Simulation summary

r2SCAN run on Ba2BiV3O11 in P21/c finished: EFG Vzz (Bi) = -20.4 ×10²¹ V/m², η of the EFG at Bi = 0.25, absolute value of eQV_zz/h at the bismuth nucleus = 208 MHz, highest ν_NQR(Bi) = 34.5 MHz